{"compound": "encounter complex in the gas-phase protolytic reaction of Ru(NH2)Cl3 with NH3 yielding Ru(NH2)2Cl2 and HCl", "system": "spin multiplicity 1", "method": "ωB97X-D3(BJ)", "entropy relative to the separated reactants at 298 K and 1 bar [J/(mol K)]": -156.0, "Hirshfeld charge of the first reactant fragment [e]": -0.23}
{"compound": "reaction Cu(dmap)* → Cu(CH3N(CH3)CH2C(CH3)O)* + H* on Al/Cu-terminated θ-CuAl2(101)", "system": "dmap: 1-dimethylamino-2-propoxide", "method": "harmonic transition-state theory on r2SCAN+rVV10//rev-vdW-DF2", "remark": "the same calculation in rev-vdW-DF2 missed its lab check on barriers; the barrier may be too low, as DFT didn't follow the whole path", "lg(k_fwd/s⁻¹) at 200 °C": -3.8, "lg(k_fwd/s⁻¹) at 300 °C": -0.7, "lg(k_fwd/s⁻¹) at 400 °C": 1.5, "log10 of the reverse rate constant in s⁻¹ at 300 °C, per site at unit coverages": 5.6}
{"compound": "monoclinic HfO2(001) between Ti3AlC(001) electrodes", "system": "Ti atom (bonded to 3 O at 2.17 to 2.39 Å, 2 Al at 2.59 to 3.01 Å and 1 Ti at 3.33 Å; 3.2 Å from the defect's centre; 1.0 Å outside the electrode's outer plane) at F on C's site (2.1 Å into the electrode from the electrode's outer plane) in a stack", "method": "r2SCAN ΔSCF", "remark": "atoms' shifts narrowly missed their lab check; one small model of the interface; includes a wider rearrangement of the stack; the stack's own moments are left out", "ΔE_B(Ti 2p) relative to the same atom in the defect-free system [eV]": 0.07}
{"compound": "bare Cu2O(111) surface", "system": "Cl atom (bonded to Si, and to Cu of the surface) of intact adsorbed SiMe3Cl, surface coverage 0.81 nm⁻²", "method": "r2SCAN+rVV10", "remark": "another termination may be more stable; the surface is metastable, as it has a lower form; includes a rearrangement of the slab; at best metastable, as a reacted form is lower", "internuclear distance of the chlorine-silicon bond [Å]": 2.16, "Cl–Cu(surf) bond length [Å]": 2.21, "height above the topmost non-hydrogen atom of the adsorbate-free surface [Å]": 1.6}